Computed values

PBE gives tetragonal neodymium platinum boride NdPt3B (P4mm) (remark: 4f moments left out) a magnetization M of 0.00 μB per atom.
r²SCAN predicts that rhombohedral hafnium niobium nitride Hf4Nb2N5 (R-3m) has an average volume per atom of 12.2 Å³/atom.
PBE predicts that orthorhombic calcium manganese boride CaMn2B6 (Immm) has an average volume per atom of 9.1 Å³/atom.
r2SCAN+U gives orthorhombic Mn2HF3 (Amm2) an enthalpy of formation of -2.19 eV per atom.
r²SCAN gives double perovskite Ca2FeIrO6 an enthalpy of formation of -2.09 eV per atom.
r²SCAN predicts that tetragonal SrB2C2 (I4/mcm) has an enthalpy of formation of -0.38 eV per atom.
r²SCAN gives tetragonal YCd2 intermetallic (P4/mmm) an enthalpy of formation of -0.29 eV per atom.
r2SCAN+rVV10 predicts that hexagonal barium aluminum arsenide BaAl2As2 (P63/mmc) has a density of 4.33 g/cc, an E_coh of 3.95 eV per atom and a density of states at the Fermi level of 0.018 per eV per atom.
PBE predicts that orthorhombic cesium neptunium oxide CsNpO4 (Cmcm) (NSP calculation) has a density of 5.85 g/cc and an E_coh of 5.52 eV per atom.
diffusion Monte Carlo on cohesion (with LDA's fixed nodes) gives orthorhombic Y2SeS2 (Immm) a DMC atomization energy per atom of 5.79 eV per atom.
PBEsol predicts that orthorhombic hafnium titanium boride Hf6Ti7B16 (Imm2) has a PBEsol (∂P/∂T)_V at 300 K of 3.74 MPa/K.
r²SCAN predicts that RuRhSi (Pnma) has a theoretical energy band gap of 0.00 eV.
r2SCAN+U gives triclinic vanadium fluoride V2F9 (P1) a maximum local moment m_max of 0.43 μB, a spontaneous magnetization of 0.08 T and a ferromagnetic stabilization energy relative to the lowest competing magnetic order of 1 meV per magnetic atom.
PBE gives orthorhombic Rh2Ga intermetallic (Pnma) an average volume per atom of 14.1 Å³/atom.
r²SCAN gives tetragonal strontium lead copper oxide SrPbCu2O4 (I4mm) an average volume per atom of 13.6 Å³/atom.
r2SCAN+U predicts that orthorhombic aluminum chromium fluoride AlCrF5 (Cmmm) has a maximum local moment m_max of 2.84 μB and a spontaneous magnetization of 0.00 T.
PBE predicts that trigonal SrCrHO2 (P3121) has a magnetization M of 0.00 μB per atom.
r2SCANh gives rhombohedral chromium ruthenium bromide CrRuBr6 (R3) a r2SCANh band gap of 1.48 eV and a difference between the direct and fundamental band gaps (r2SCANh) of 0.00 eV.
r²SCAN gives hexagonal yttrium rhodium boride YRh3B2 (P6/mmm) (NSP calculation) a density of 8.87 g/cc, an E_coh of 6.24 eV per atom and a density of states at the Fermi level of 0.36 per eV per atom.
r2SCAN+D4 predicts that triclinic ordered Hg0.75Zn0.25I (P-1) has an enthalpy of formation of -0.39 eV per atom.
r²SCAN predicts that orthorhombic copper cobalt sulfide CuCo2S3 (Imm2) has an enthalpy of formation of -0.44 eV per atom.
vdW-DF-cx predicts that matlockite-type CaIF (P4/nmm) has an average volume per atom of 23.6 Å³/atom.
r²SCAN gives tetragonal Mn4Co2NiPd intermetallic (P4/mmm) a theoretical energy band gap of 0.00 eV.
PBE gives K3I3F10 (Cmmm) an average volume per atom of 29.3 Å³/atom.